[r²SCAN] amorphous 1:3:2 indium-gallium-zinc oxide, Ga atom (bonded to 4 O; 3.34 Å from the defect) at interstitial H (charge +1; as a hydroxyl; nearest metals Zn at 2.5 Å, In at 2.7 Å, Zn at 2.8 Å, Ga at 3.0 Å and Zn at 3.0 Å) (remark: not checked against measurements; a learned potential made the glass; without the cell's charged background, about 0.2 eV higher per unit of positive charge; with the core hole its sign may differ): initial-state Ga 1s binding-energy shift (relative to its element's mean in the defect-free film) = -0.04 eV, initial-state Ga 1s binding-energy shift (relative to the same atom without the defect) = 0.05 eV
[r2SCAN+rVV10//rev-vdW-DF2] SiF₃ on Si-terminated tetragonal MoSi₂(112) with 14.5 preadsorbed F atoms per nm², A = 1.24 nm² (remark: the same calculation in rev-vdW-DF2 missed its lab check on clean surfaces; the surface itself rearranges; the layer rearranges into a higher form than its reference, and a lower one may exist; an adsorbed state may be short-lived; the layer has a lower arrangement that the search missed; may include a further rebuilding of the surface): formation energy (against HF(g), SiH4(g) and H2(g)) = -3.76 eV, change in adsorption energy from the clean surface (positive if weaker) = 1.18 eV
[transition-state theory on PBE0-D3(BJ)] the gas-phase reaction ZrCl3(OtBu) → ZrCl3(OH) + Me2C=CH2 (remark: not checked against measurements): log10 of the high-pressure rate constant in s⁻¹ (200 °C) = -7.7, log10 of the high-pressure rate constant in s⁻¹ (300 °C) = -3.9, log10 of the high-pressure rate constant in s⁻¹ (400 °C) = -1.2
[r2SCAN+rVV10] bare amorphous Al₂O₃ surface, reaction SiMe3(NMe2) → SiC4H12N* + CH3* (SiMe3(NMe2) = (dimethylamino)trimethylsilane), supercell area of 1.11 nm² (remark: this method missed its lab check on barriers; one patch of a glass that a learned potential made): activation barrier (from the adsorbed state) = 0.97 eV, transition-state energy (relative to the separated reactants) = -0.98 eV
[HSE06 on r2SCAN+rVV10 geometries] parallel bilayer of H-WTe2 on H-MoTe2 in AbA BcB stacking, stacking written from the bottom layer up, anion sites capitalized, lattice mismatch fully accommodated by strain (remark: not checked against measurements): valence band maximum relative to the vacuum above (at K) = -4.993 eV, share of the valence band maximum on layer 1 from the bottom = 1 %, share of the valence band maximum on layer 2 from the bottom = 99 %, conduction band minimum relative to the vacuum above (at K) = -3.717 eV, share of the conduction band minimum on layer 1 from the bottom = 100 %, share of the conduction band minimum on layer 2 from the bottom = 0.00 %
[LAK + Boltzmann transport with a constant mean free path] Ta4AlC3 (P63/mmc), r2SCAN structure (remark: not checked against measurements): transverse orbital magnetoresistance Δρ/ρ (averaged over three axes, with field times mean free path at 100 T nm) = 2.6 %, transverse orbital magnetoresistance Δρ/ρ (averaged over three axes, with field times mean free path at 1000 T nm) = 53 %, longitudinal orbital magnetoresistance Δρ/ρ (averaged over three axes, with field times mean free path at 100 T nm) = 1.2 %, longitudinal orbital magnetoresistance Δρ/ρ (averaged over three axes, with field times mean free path at 1000 T nm) = 18 %
[HSE] elemental silicon-I, N-C pair (N_Si–Cᵢ), lowest-energy structure taken separately for each charge: relaxation volume (charge 0) = -20.7 Å³, slope of the formation energy with tensile biaxial strain in the (001) plane (charge 0, minimum over orientations) = 65 meV/%, slope of the formation energy with tensile biaxial strain in the (001) plane (charge 0, maximum over orientations) = 345 meV/%, slope of the formation energy with tensile strain under uniaxial stress along [110] (charge 0, minimum over orientations) = 14 meV/%, slope of the formation energy with tensile strain under uniaxial stress along [110] (charge 0, maximum over orientations) = 227 meV/%
[r2SCAN on r2SCAN+rVV10 geometries] hydrogenated amorphous carbon with 36 atomic percent hydrogen (simulated as C₉₆H₅₄), one CH4 molecule, closest guest–host pair H···H at 1.66 Å, in one cell's bottleneck centred 1.8 Å from the nearest atom of the glass without the guest (remark: not checked against measurements; the glass is a bond-switching model; a lower path may be missing): barrier to permeation (highest point of the easiest path through the glass, relative to the free gas) = 2.14 eV, barrier to diffusion (highest point of the easiest path through the glass, relative to the lowest site) = 2.13 eV
[r2SCAN+rVV10] tetragonal (P42/nmc) Hf0.5Zr0.5O2 with Ge on 3.12% of the cation sites and uncompensated vacancies on 1.56% of the O sites, stress-free, one quasi-random Zr16Hf15GeO63 cell (remark: this method missed its lab check; the tetragonal cell is distorted, and is tetragonal only on average): energy relative to the polar Pca21 phase = 26.4 meV per formula unit
[PBE0-D3(BJ)//ωB97X-D3(BJ)] electron-impact fragmentation of IrOCl₃ gas into the cation IrCl₃⁺ and the atomic anion O⁻ (remark: not checked against measurements; a ground state's spin is unsure): thermochemical threshold energy at 0 K = 11.78 eV
[r2SCAN+rVV10] Mo single atom + 2 V_S (adjacent, both top layer) in free-standing 1H-MoS₂ monolayer, at the site where it settles coming from above, 79 atoms per repeat unit of the sheet: highest filled level relative to the vacuum (on the atom's side) = -5.36 eV, lowest empty level relative to the vacuum (on the atom's side) = -4.79 eV
[RPBE//rev-vdW-DF2] an adlayer of atomic C on Ru(10-15), 1.35 nm² cell (remark: lies above a mixture of thinner and denser layers in rev-vdW-DF2): mean formation energy per adsorbate (5.9 per nm², against CH4(g) and H2(g)) = 1.63 eV
[optB88-vdW//rev-vdW-DF2] the reaction Ir(chd)* → Ir(cyclo[CH2CHCHCHCHCH])* + H* on Ir(111), chd: 1,3-cyclohexadiene (remark: the same calculation in rev-vdW-DF2 missed its lab check): activation barrier from the adsorbed reactant = 0.58 eV
[r2SCAN on HSE06 geometries] rock-salt magnesia, P substituting for O (P_O), charge +2, spin 1/2, about C2 symmetry, nucleus: O with 6 Mg at 2.08 to 2.14 Å, 3.22 Å from the atom with the most spin, mean of 2 alike (remark: this charge is never the stable one): quadrupole coupling eQVzz/h of ¹⁷O = 0.63 MHz, net spin on the atom (in its Voronoi cell) = 0.020 electrons
[GGA-PBEsol] zinc blende AlN doped with 2.08% B on the cation sites, zero external stress, random alloy modelled by one Al₄₇BN₄₈ SQS (remark: not checked against measurements): lattice constant a = 4.361 Å
[r²SCAN] 2H-molybdenum(IV) sulfide (P6₃/mmc, No. 194), P-H pair (P_S–Hᵢ), 2H polytype, at the measured lattice, charge 0, C3v symmetry, local vibrational mode: the highest of 2, mainly a stretch of P-H: harmonic wavenumber = 2483 cm-1, harmonic wavenumber (D in place of the defect's H) = 1784 cm-1
[LAK on r2SCAN geometries] a-InGaO (In:Ga = 2:1), O atom (bonded to 3 Ga; 3.63 Å from the defect) at an O vacancy (charge +2; the missing O was bonded to 3 In and 1 Ga; nearest metals Ga at 2.1 Å, In at 2.4 Å, In at 2.6 Å, Ga at 3.2 Å and In at 3.3 Å) (remark: such values missed their lab check; a learned potential made the glass): quadrupole coupling C_Q of ¹⁷O = 5.72 MHz
[PBE0-D3(BJ)/SMD//B3LYP-D4] the aqueous cleavage of the Si-Si bond of Si(OH)3-SiH2OH (a cluster model of silicon) by HF, 3 further explicit waters, etchant at 1 mol/L, associative path (remark: this method missed its lab check): Gibbs energy of the reactant complex relative to the separated reactants (25 °C) = 9.0 kJ/mol, Gibbs energy of the first transition state relative to the separated reactants (Si-F forms and H transfer, 25 °C) = 52.4 kJ/mol, Gibbs energy of the first intermediate relative to the separated reactants (adduct, 25 °C) = 30.2 kJ/mol, Gibbs energy of the second transition state relative to the separated reactants (Si-Si breaks, 25 °C) = 80.8 kJ/mol, Gibbs energy of the second intermediate relative to the separated reactants (with the bond broken and a new group on the center, 25 °C) = 48.7 kJ/mol, Gibbs energy of the third transition state relative to the separated reactants (2 H transfers, 25 °C) = 56.3 kJ/mol
[r²SCAN] AlNbNi₂ (Fm3̄m, No. 225) (remark: not checked against measurements; the lattice has imaginary phonons at 295 K in one or more functionals): share of the projected density of states at the Fermi level (Al s orbitals) = 1 %, share of the projected density of states at the Fermi level (Al p orbitals) = 10 %, share of the projected density of states at the Fermi level (Nb s orbitals) = 1 %, share of the projected density of states at the Fermi level (Nb d orbitals) = 33 %, share of the projected density of states at the Fermi level (Ni s orbitals) = 2 %, share of the projected density of states at the Fermi level (Ni p orbitals) = 2 %
[transition-state theory on rev-vdW-DF2//r2SCAN+rVV10] bare tungsten(110), reaction [C2H3O2]* + Ru(tmm)(CO)3 → [C2H3O2]Ru(tmm)(CO)2* + CO (Ru(tmm)(CO)3 = tricarbonyl(trimethylenemethane)ruthenium) at a full inhibitor layer of acetic acid (bound by AcOH → C2H3O2* + ½ H2; 7.4 per nm²), 1.48 nm² supercell, gas pressure 10 Pa (remark: not checked against measurements; an unconfirmed saddle; with estimated vibrations): log10 of the net rate per site in s⁻¹, ignoring competing reactions (150 °C) = -19.0, log10 of the net rate per site in s⁻¹, ignoring competing reactions (250 °C) = -16.0, log10 of the net rate per site in s⁻¹, ignoring competing reactions (350 °C) = -13.9
[r2SCAN+rVV10] rearranged form of fluorinated rutile TiO2(110), with terminal F and bridging F, after replacing 0.9 O per nm² by 2 F each, cell area 1.15 nm² (remark: sensitive to the slab's thickness): shift of the vacuum level from the unmodified surface (against the potential deep in the slab) = 0.23 eV
[r2SCAN ΔSCF on r2SCAN+rVV10 geometries] hydroxylated monoclinic HfO₂ (1̄11) facet with 2.3 terminal OH and 2.3 μ-OH groups per nm², Hf atom (bonded to 4 O, and to 2 O of the surface) of intact adsorbed Hf(OMe)4, adsorbed at an areal density of 0.76/nm² (remark: not checked against measurements; a bond of the surface opens; less sure for a transition metal in a compound): core-level Hf 4f7/2 binding-energy shift (relative to Hf bonded to 4 O in gaseous Hf(OMe)4) = -0.10 eV, initial-state part of the Hf 4f7/2 shift (relative to Hf bonded to 4 O in gaseous Hf(OMe)4) = 1.11 eV, final-state (screening) part of the Hf 4f7/2 shift (relative to Hf bonded to 4 O in gaseous Hf(OMe)4) = -1.21 eV
[binary-encounter-Bethe (BEB) theory on Hartree-Fock orbitals with an ωB97M-V threshold] gaseous Ru(O2CH), name: (formato)ruthenium (remark: not checked against measurements; Hartree-Fock's electronic state may differ from DFT's): total electron-impact ionization cross section at 70 eV = 10.5 Å², total electron-impact ionization cross section at 100 eV = 10.6 Å², total electron-impact ionization cross section at 200 eV = 8.93 Å², total electron-impact ionization cross section at 500 eV = 5.53 Å², total electron-impact ionization cross section at 1000 eV = 3.42 Å²
[r2SCAN+rVV10//rev-vdW-DF2] an adlayer of CO on Mo/N-terminated β-Mo2N(001), 1.08 nm² cell (remark: not checked against measurements): mean adsorption energy per adsorbate (negative if bound) (13.0 per nm²) = -1.43 eV
[transition-state theory on rev-vdW-DF2 with r2SCAN+rVV10's prefactor] Mo_1 on clean NiAl(110) (remark: the same calculation in r2SCAN+rVV10 missed its lab check on barriers; functionals disagree on its spin): rate per path of hopping in the easiest direction (25 °C) = 0.18 s⁻¹, rate per path of hopping in the easiest direction (100 °C) = 77 s⁻¹, rate per path of hopping in the easiest direction (250 °C) = 78000 s⁻¹, rate per path of hopping in the easiest direction (400 °C) = 3.6e+06 s⁻¹
[HSE06 on r2SCAN+rVV10 geometries] rock salt AlN with Dy on 33.3% of the cation sites, stress-free, one quasi-random Al32Dy16N48 cell (remark: the same calculation in r2SCAN+rVV10 missed its lab check): energy relative to the wurtzite phase = 325.3 meV per formula unit
[r2SCAN + transition-state theory with r2SCAN vibrations] RuSi (ruthenium monosilicide) (Pm3̄m, No. 221), Ru_Si–V_Si defect complex (remark: this method missed its lab check on diffusion in compounds; uses lower magnetic states in which it wasn't relaxed): log10 of the defect's own diffusion coefficient in cm²/s at 300 °C = -19.1
[ωB97M-V//ωB97X-D3(BJ)] an intermediate of the gas-phase ligand exchange Al(N(CH3)2)3 + Al(CH3)3 → Al(N(CH3)2)2(CH3) + Al(N(CH3)2)(CH3)2, singlet, with both the old and the new bonds (remark: not checked against measurements): enthalpy at 298 K relative to the separated reactants = -148.5 kJ/mol
[optB88-vdW on rev-vdW-DF2 geometries] bare Cu(111), ordered monolayer of the amine C8H19N (R-NH2 → RNH2*, R = octyl), 5.21 molecules per nm², 2 per cell (remark: this kind of calculation missed its lab check; such changes were mostly too negative; noisy by about 0.05 eV; not every molecule is bonded to the surface): change in work function on coating = -1.92 eV
[r2SCAN+rVV10] wz-GaN with a cation-site Nd concentration of 4.17%, zero pressure, single Ga₄₆Nd₂N₄₈ SQS realization, lowest switching path found with all atoms free to move independently, 48 f.u. (remark: not checked against measurements): switching barrier = 109.9 meV per formula unit
[transition-state theory on HSE06-D3(BJ)//r2SCAN+rVV10] H-covered Ge(110), reaction SnCl4(g) + H* → SnCl3* + HCl(g) (exchange with a surface group; the two bonds swap partners) at a surface Ge atom, surface supercell of 1.36 nm² (remark: not checked against measurements): log10 of the rate of crossing the barrier in s⁻¹ (from the gas at 1 Torr, per free site, 300 °C) = -7.3, log10 of the rate of crossing the barrier in s⁻¹ (from the gas at 1 Torr, per free site, 400 °C) = -5.8, log10 of the rate of crossing the barrier in s⁻¹ (from the gas at 1 Torr, per free site, 500 °C) = -4.8, log10 of the rate constant of crossing the barrier in s⁻¹ (from the adsorbed state, 300 °C) = 0.1, log10 of the rate constant of crossing the barrier in s⁻¹ (from the adsorbed state, 400 °C) = 2.0, log10 of the rate constant of crossing the barrier in s⁻¹ (from the adsorbed state, 500 °C) = 3.5
[PW6B95-D3(BJ)//ωB97X-D3(BJ)] gas-phase reaction Si(CH3)3(NHSi(CH3)3) + Si(O)(OSiH3)3 → Si(CH2)(CH3)2(NHSi(CH3)3) + Si(OH)(OSiH3)3, second reactant: a molecular model of a non-bridging oxygen, which is an Si-O radical; surface modeled: silica (remark: not checked against measurements): reaction enthalpy at 298 K = -79.4 kJ/mol